LaNa₂Se₄Y [P2/m, monoclinic] was studied in SCAN, where its theoretical energy band gap equals 2.40 eV. Within HSE06+D3(BJ), lithium hydrogen selenide [P1̄, triclinic] (using the InHSe cell parameters) is found to have a theoretical energy band gap of 2.51 eV. Sb2Se [C2/m] was studied in HSE06 hybrid DFT, where its theoretical energy band gap equals 0.00 eV. In₃NiRh₂Y₃ [P6̄2m, hexagonal] was studied in PBEsol+DMFT, where its theoretical energy band gap equals 0.00 eV. Within DD-r2SCANH, C₂CaCdO₆ [R3̄, rhombohedral] is found to have a theoretical energy band gap of 7.68 eV. Within LDA+U, Fe₂O [P3̄m1, trigonal] is found to have a theoretical energy band gap of 0.00 eV. Within DFT (PBEsol), GeSeSn [P4/nmm, tetragonal] is found to have a theoretical energy band gap of 0.00 eV. C14H26NiO6 [P-1] was studied in HSE06 hybrid DFT, where its theoretical energy band gap equals 4.14 eV. Within sX-LDA, Sr2SH2 [P-3m1] (+2.25% shear strain between [1-100] and [0001]) is found to have a theoretical energy band gap of 2.23 eV. Within mBEEF, Bi₂Fr₃K₂Rb [P3m1, trigonal] (using the Cs₃RbK₂Bi₂ cell parameters) is found to have a theoretical energy band gap of 0.18 eV. NaAg3HfS4 [P-43m] was studied in HSE06 hybrid DFT, where its theoretical energy band gap equals 2.40 eV. wurtzite ZnO [P63mc] (+0.75% shear strain between [11-20] and [1-100]) was studied in TASK, where its theoretical energy band gap equals 2.03 eV. As measured, unstrained ZnO (P63mc) has a band gap of 3.2 eV (300 K). Within DFT-LDA, C₃Ge₅Si₄ [Pm, monoclinic] (+5.4% shear deformation between [001] and [010]) is found to have a theoretical energy band gap of 0.00 eV. Within HSE06+D3(BJ), C₂H₈ClNOSn [P1̄, triclinic] is found to have a theoretical energy band gap of 4.76 eV. silicon tetrafluoride [C2/c, monoclinic] was studied in evGW0@PBEsol, where its theoretical energy band gap equals 13.57 eV. Be₂CuScTe₄ [I4̄2m, tetragonal] (using the Be₂CuGaTe₄ cell parameters) was studied in MS2, where its theoretical energy band gap equals 1.31 eV. Within HSE06 hybrid DFT, CdHg₂S₃ [Cc, monoclinic] is found to have a theoretical energy band gap of 0.95 eV. Within HSE06 hybrid DFT, CMg₂NZr₄ [P3̄m1, trigonal] is found to have a theoretical energy band gap of 0.00 eV. Al₄CuGe₂Sc [R3̄m, rhombohedral] (+3.6% shear deformation between [0001] and [112̄0]) was studied in DFT (PBEsol), where its theoretical energy band gap equals 0.00 eV. Hf₆TaZr [Amm2, orthorhombic] was studied in HSE06 hybrid DFT, where its theoretical energy band gap equals 0.00 eV. C6Al2Cl10N2S4 [P-1] (at 0.5 GPa) was studied in DD-RSH-CAM, where its theoretical energy band gap equals 2.35 eV. CaCl₄Sn [C2/m, monoclinic] ((100)-plane biaxial strain: +3.6%, cell clamped out of plane) was studied in HSE06 hybrid DFT, where its theoretical energy band gap equals 3.84 eV. Within SCAN0, LaLuAl2O6 [P4/mmm] (at 3 GPa) is found to have a theoretical energy band gap of 5.77 eV. CN6O [Pnma] was studied in HSE06+D3(BJ), where its theoretical energy band gap equals 4.88 eV.